First-principles data

Sc3InO (Pm-3m), neutral V_{In}, simulation box of 35 atoms | r2SCAN | mean outward shift of the defect site's first shell of neighbours: 0.004 Å | largest shift of a host atom: 0.027 Å
HfPd2Au (P4/mmm), neutral Pd_{Hf}, simulation box of 32 atoms | r2SCAN | mean outward shift of the defect site's first shell of neighbours: 0.035 Å | largest shift of a host atom: 0.076 Å
ordered In0.875Ga0.125As0.125Sb0.875 (Cm), neutral As_{In} (site 7 of 7), simulation box of 48 atoms | PBEsol | mean outward shift of the defect site's first shell of neighbours: -0.028 Å | largest shift of a host atom: 0.037 Å
Pt9Zn2In (P4/mmm), neutral V_{Pt} (site 1 of 4), simulation box of 24 atoms | r2SCAN | mean outward shift of the defect site's first shell of neighbours: -0.018 Å | largest shift of a host atom: 0.028 Å
BaSrW2O8 (I-4m2), neutral O vacancy (site 2 of 2), 36-atom cell | HSE06 | mean outward shift of the defect site's first shell of neighbours: 0.242 Å | largest shift of a host atom: 0.344 Å
Ag9Al2Sn (P4/mmm), neutral V_{Ag} (site 1 of 4), simulation box of 24 atoms | r2SCAN | mean outward shift of the defect site's first shell of neighbours: -0.025 Å | largest shift of a host atom: 0.041 Å
DyTi2Ga4 (I4/mmm), neutral Ti vacancy, 28-atom cell | PBEsol | mean outward shift of the defect site's first shell of neighbours: -0.029 Å | largest shift of a host atom: 0.078 Å
RuCo6Cu5 (Pm), neutral V_{Cu} (next to 5 Co and 7 Cu), simulation box of 48 atoms | r2SCAN | mean outward shift of the defect site's first shell of neighbours: -0.030 Å | largest shift of a host atom: 0.048 Å